r2SCAN + SOC predicts that Ge [P43212] (remark: The undoped crystal's own electrons and holes change the coefficient by 10 μV/K or more up to 10¹⁸ per cm³ at 600 K and up to 10¹⁹ at 900 K, and the second set's often at heavier doping and lower temperature too. Those values hang on the gap, and on giving electrons and holes the same relaxation time. r2SCAN usually makes a gap too narrow. HSE06 gives these bands a gap of 0.93 eV) has an intrinsic Seebeck coefficient at 600 K of -258 uV/K and an intrinsic Seebeck coefficient at 900 K of -194 uV/K.
HSE06 + SOC gives Rb<sub>2</sub>Te<sub>5</sub> [C2/m, No. 12] an intrinsic Seebeck coefficient along the direction of highest electrical conductivity at 600 K of -687 uV/K, an intrinsic Seebeck coefficient along the direction of highest electrical conductivity at 900 K of -493 uV/K, a Seebeck coefficient S of the undoped material at 600 K along the axis of second-highest conductivity of 688 uV/K, a Seebeck coefficient S of the undoped material at 900 K along the axis of second-highest conductivity of 513 uV/K, an undoped Seebeck coefficient along the third-best conducting direction at 600 K of 397 uV/K and an undoped Seebeck coefficient along the third-best conducting direction at 900 K of 304 uV/K.